DFT results

Within r2SCAN meta-GGA, TaZrInGa (P4mm) is found to have a formation energy from the elements of -0.25 eV/atom. Ni₂CuAuSn₈ (P4/mmm) (2/2 SL) was studied in BEEF-vdW (remark: doubtful: the k-mesh, or the interpolation on it, may be too coarse), where its mean density of states in a window of roughly ±0.4 eV centred on EF equals 0.453 states/eV per atom. Within MACE-MPA-0 (machine-learned potential), Y₅C (R3̄m) is found to have a formation energy from the elements of -0.15 eV/atom. In experiments on KTa0.5Nb0.5O3 (alloy), the refractive index is 2.275 (film, at 488 nm). Within r2SCAN meta-GGA, K₂TaNbO₆ (R3m) (2/2 SL) is found to have an onset energy of strong light absorption (abs. coeff. 10/μm) of 3.501 eV, a reflectance (589 nm) of 16.58 %, a RI at 589 nm of 2.374, an extinction coefficient at 589 nm of 0.000, a RI at 193 nm of 1.357 and an extinction coefficient at 193 nm of 1.505. Fe₄CoIr₇ (Cmmm) was studied in DFT (PBEsol) (remark: not the ground state), where its magnetic moment equals 0.63 μB per atom. CdAs2 (I4122) was studied in PET-MAD-S 1.6+D3(BJ) (machine-learned potential), where its arithmetic mean of the Voigt and Reuss shear moduli equals 20.92 GPa, its Hill-averaged Young's modulus equals 54.19 GPa, its single-crystal elastic constant C11 equals 51.98 GPa, its single-crystal elastic constant C12 equals 37.54 GPa, its single-crystal elastic constant C13 equals 34.79 GPa and its single-crystal elastic constant C33 equals 87.56 GPa. Pd3AuIn (C2/c) was studied in r2SCAN meta-GGA, where its formation energy from the elements equals -0.40 eV/atom. Within PET-OMat-S (machine-learned potential), Mg₂RuIrZn₂ (Amm2) (1/1 SL) is found to have a B0 of 118 GPa. Within SCAN+rVV10, A15 Ta3Ge (Pm-3n) (remark: doubtful: it includes the strain energy of another functional's geometry) is found to have a formation energy from the elements of -0.22 eV/atom. Within rev-vdW-DF2, Sn₄S₅Se₂Te (P3m1) is found to have a formation energy from the elements of -0.39 eV/atom. ZrCuGa (P6₃/mmc) was studied in r2SCAN+SOC, where its mean density of states in a window of roughly ±0.4 eV centred on EF equals 0.657 states/eV per atom. CsTbS2 (R-3m) was studied in HLE17 (remark: doubtful), where its average electron effective mass equals 5.79 m_0. Within r2SCAN meta-GGA, MgNb₂C (R3̄m) is found to have a mean density of states in a window of roughly ±0.4 eV centred on EF of 0.549 states/eV per atom. Within r2SCAN meta-GGA, AgAu (Pm3̄m) (1/1 SL) is found to have a mean density of states in a window of roughly ±0.4 eV centred on EF of 0.264 states/eV per atom. TaNbFe₂Ni₄ (P4/mmm) (1/1 SL) was studied in SCAN, where its magnetic moment equals 0.23 μB per atom. Hf₂ZrScNb₄ (Cmm2) (2/2 SL) was studied in DFT (PBEsol), where its mean density of states in a window of roughly ±0.4 eV centred on EF equals 1.457 states/eV per atom. Within DFT (PBEsol), Ni₃HgGa₂ (P4/mmm) is found to have a mean density of states in a window of roughly ±0.4 eV centred on EF of 0.488 states/eV per atom. Hf₄ZnSn (P4/mmm) (1/1 SL) was studied in HSE06 hybrid DFT, where its formation energy from the elements equals -0.21 eV/atom. TaNbZn4Tl2 (P4/mmm) (1 + 1 superlattice) was studied in DFT (PBEsol), where its mean atomic volume equals 16.8 Å3/atom. Within r2SCAN meta-GGA, MoAu₃ (I4/mmm) (remark: doubtful) is found to have a formation energy from the elements of 0.32 eV/atom. Within r2SCAN meta-GGA, B4 magnesium sulphide is found to have an average electron effective mass of 0.28 m_0. WNbSe4 (P-6m2) was studied in GFN1-xTB (tight binding), where its mean density of states in a window of roughly ±0.4 eV centred on EF equals 0.582 states/eV per atom. Within DFT (PBEsol), LaMn₂ (Fd3̄m) (remark: not the ground state) is found to have a mean atomic volume of 16.6 Å3/atom. Within OFR2, BaSrCaMg (Pm) (2/2 SL) is found to have a mean atomic volume of 43.7 Å3/atom.